Computed values

We ran HISS on H_i in the interfacial region of Si<sub>3</sub>N<sub>4</sub> on Si(111) (d = 0.3 Å into Si from interface 1, N-bonded (1) for q = +1, Si-bonded (1) for q = -1) (remark: one site in one model; one charge is only metastable; the same calculation in HSE06 missed its lab check) and found that its 0/-1 CTL with respect to the VBM of Si is 1.67 eV.

When an interstitial B defect in the near-interface region of model 2 of the SiO<sub>2</sub>/Si(001) stack (0.6 Å into the Si from interface 1, bonded to 2 O + 1 Si at charge +1, bonded to 2 O + 1 Si at charge -1) is calculated with hybrid DFT (HSE06) (remark: one site in one model; includes a wider rearrangement of the stack; not converged with the cell's size; this method missed its lab check), the +1/0 CTL with respect to the VBM of Si is 0.35 eV, the trap level depth E<sub>c</sub> − E<sub>t</sub> for the +1/0 transition, relative to E<sub>c</sub> of silicon is 0.78 eV, the +1/0 trap level above the valence band edge of amorphous SiO<sub>2</sub> is 4.11 eV and the conduction band minimum of amorphous SiO<sub>2</sub> minus the (+1/0) charge transition level is 3.36 eV.

We ran TASK on a Si vacancy near the interface of Si4O5N2 on Si(001) (0.6 Å into the Si from interface 2, at a site bonded to 2 O + 2 Si) (remark: one site in one model; one charge is only metastable; a nearby site is lower; a lower state of another sort isn't counted; the defect moves or rebonds away from this site; includes a wider rearrangement of the stack; its rebonding leaves an atom further out short of a bond; the same calculation in HSE06 missed its lab check) and found that its 0/-1 CTL with respect to the VBM of Si is 1.23 eV and its 0/-2 CTL with respect to the VBM of Si is 1.03 eV.

We ran DFT (r2SCAN) on O_i in the interfacial region of HfSiO<sub>4</sub> on Si(001) (interface 2 (lower (001) face of Si, against HfSiO<sub>4</sub>), 0.5 Å into the Si, coordinated by 3 Si in charge state +2 and by 2 Si in charge state -2) (remark: one site in one model; one charge is only metastable; its rebonding leaves an atom further out short of a bond; the same calculation in HSE06 missed its lab check) and found that its 0/-1 CTL with respect to the VBM of Si is 3.35 eV and its 0/-2 CTL with respect to the VBM of Si is 2.06 eV.

We ran DFT (r2SCAN) on B substituting for Si near the interface between HfO<sub>2</sub> and Si(001) (0.0 Å into amorphous HfO<sub>2</sub> from interface 1, the upper Si(001) face against HfO<sub>2</sub>) (remark: one site in one model; includes a wider rearrangement of the stack; the same calculation in HSE06 missed its lab check) and found that its +1/-1 CTL with respect to the VBM of Si is 0.36 eV.